| compound | symmetry | theory | result |
|---|---|---|---|
| Ge3PdPt4Sr2 | No. 115 | r2SCAN | interband imaginary permittivity ε″ at 3 eV 8.9; interband imaginary permittivity ε″ at 5 eV 5.6 |
| MoPtRh | No. 44 | r2SCAN | interband imaginary permittivity ε″ at 3 eV 31; interband imaginary permittivity ε″ at 5 eV 7.4 |
| L12 Pd3Ti | - | r2SCAN | interband imaginary permittivity ε″ at 3 eV 33; interband imaginary permittivity ε″ at 5 eV 6.2 |
| Heusler LiNi2Sn | - | r2SCAN | interband imaginary permittivity ε″ at 0.5 eV 11; interband imaginary permittivity ε″ at 0.75 eV 7.0; interband imaginary permittivity ε″ at 1 eV 9.3; interband imaginary permittivity ε″ at 1.25 eV 11; interband imaginary permittivity ε″ at 1.5 eV 12; interband imaginary permittivity ε″ at 2 eV 10 |
| CNbPTi | No. 187 | r2SCAN | interband imaginary permittivity ε″ at 3 eV 16; interband imaginary permittivity ε″ at 5 eV 11 |
| Nb6RhTi2 | No. 12 | r2SCAN | interband imaginary permittivity ε″ at 3 eV 17; interband imaginary permittivity ε″ at 5 eV 14 |
| AuBiPd2 | No. 123 | r2SCAN | interband imaginary permittivity ε″ at 3 eV 12; interband imaginary permittivity ε″ at 5 eV 6.8 |
| P2YZr | No. 166 | r2SCAN | interband imaginary permittivity ε″ at 3 eV 10; interband imaginary permittivity ε″ at 5 eV 10 |
| La3Ni3Si7 | No. 38 | r2SCAN | interband imaginary permittivity ε″ at 0.5 eV 72; interband imaginary permittivity ε″ at 0.75 eV 39; interband imaginary permittivity ε″ at 1 eV 34; interband imaginary permittivity ε″ at 1.25 eV 33; interband imaginary permittivity ε″ at 1.5 eV 29; interband imaginary permittivity ε″ at 2 eV 20 |
| Zn4Al3 | P-1 | r2SCAN | interband imaginary permittivity ε″ at 3 eV 10; interband imaginary permittivity ε″ at 5 eV 1.4 |
| Ge8Yb3 | No. 2 | r2SCAN | interband imaginary permittivity ε″ at 3 eV 23; interband imaginary permittivity ε″ at 5 eV 9.1 |
| Ir5ScY4 | No. 123 | r2SCAN | interband imaginary permittivity ε″ at 0.5 eV 83; interband imaginary permittivity ε″ at 0.75 eV 71; interband imaginary permittivity ε″ at 1 eV 43; interband imaginary permittivity ε″ at 1.25 eV 28; interband imaginary permittivity ε″ at 1.5 eV 18; interband imaginary permittivity ε″ at 2 eV 9.4 |
| CuIrLa2Pd | No. 129 | r2SCAN | interband imaginary permittivity ε″ at 0.5 eV 52; interband imaginary permittivity ε″ at 0.75 eV 36; interband imaginary permittivity ε″ at 1 eV 30; interband imaginary permittivity ε″ at 1.25 eV 21; interband imaginary permittivity ε″ at 1.5 eV 25; interband imaginary permittivity ε″ at 2 eV 21 |
| AgMnOTe | No. 129 | r2SCAN | interband imaginary permittivity ε″ at 0.5 eV 22; interband imaginary permittivity ε″ at 0.75 eV 4.0; interband imaginary permittivity ε″ at 1 eV 1.7; interband imaginary permittivity ε″ at 1.25 eV 1.1; interband imaginary permittivity ε″ at 1.5 eV 0.54; interband imaginary permittivity ε″ at 2 eV 0.87 |
| Rb2STe2Tl2 | No. 12 | r2SCAN+rVV10 | interband imaginary permittivity ε″ at 3 eV 5.8; interband imaginary permittivity ε″ at 5 eV 8.0 |
| Pd2Y2Zn15 | No. 166 | r2SCAN | interband imaginary permittivity ε″ at 0.5 eV 121; interband imaginary permittivity ε″ at 0.75 eV 82; interband imaginary permittivity ε″ at 1 eV 55; interband imaginary permittivity ε″ at 1.25 eV 32; interband imaginary permittivity ε″ at 1.5 eV 22; interband imaginary permittivity ε″ at 2 eV 14 |
| SbSe6Tl5 | No. 12 | r2SCAN+rVV10 | interband imaginary permittivity ε″ at 3 eV 16; interband imaginary permittivity ε″ at 5 eV 6.1 |
| AsCaGaIr2 | No. 129 | r2SCAN | interband imaginary permittivity ε″ at 0.5 eV 55; interband imaginary permittivity ε″ at 0.75 eV 43; interband imaginary permittivity ε″ at 1 eV 23; interband imaginary permittivity ε″ at 1.25 eV 19; interband imaginary permittivity ε″ at 1.5 eV 18; interband imaginary permittivity ε″ at 2 eV 14 |
| NiPdSe4 | No. 10 | r2SCAN+rVV10 | interband imaginary permittivity ε″ at 3 eV 9.1; interband imaginary permittivity ε″ at 5 eV 3.2 |
| AgAl2GaSc4 | No. 166 | r2SCAN | interband imaginary permittivity ε″ at 0.5 eV 14; interband imaginary permittivity ε″ at 0.75 eV 13; interband imaginary permittivity ε″ at 1 eV 20; interband imaginary permittivity ε″ at 1.25 eV 24; interband imaginary permittivity ε″ at 1.5 eV 29; interband imaginary permittivity ε″ at 2 eV 21 |
| Cu3Al | P4/mmm | r2SCAN | interband imaginary permittivity ε″ at 0.5 eV 19; interband imaginary permittivity ε″ at 0.75 eV 3.7; interband imaginary permittivity ε″ at 1 eV 1.6; interband imaginary permittivity ε″ at 1.25 eV 1.0; interband imaginary permittivity ε″ at 1.5 eV 0.78; interband imaginary permittivity ε″ at 2 eV 0.84 |
| Al3Hf3Ir2Pd | No. 189 | r2SCAN | interband imaginary permittivity ε″ at 3 eV 16; interband imaginary permittivity ε″ at 5 eV 12 |
| CrNb2W | No. 123 | r2SCAN | interband imaginary permittivity ε″ at 0.5 eV 64; interband imaginary permittivity ε″ at 0.75 eV 44; interband imaginary permittivity ε″ at 1 eV 38; interband imaginary permittivity ε″ at 1.25 eV 34; interband imaginary permittivity ε″ at 1.5 eV 28; interband imaginary permittivity ε″ at 2 eV 23 |
| La4SrTe5 | No. 12 | r2SCAN+rVV10 | interband imaginary permittivity ε″ at 0.5 eV 61; interband imaginary permittivity ε″ at 0.75 eV 13; interband imaginary permittivity ε″ at 1 eV 4.8; interband imaginary permittivity ε″ at 1.25 eV 3.1; interband imaginary permittivity ε″ at 1.5 eV 2.5; interband imaginary permittivity ε″ at 2 eV 3.5 |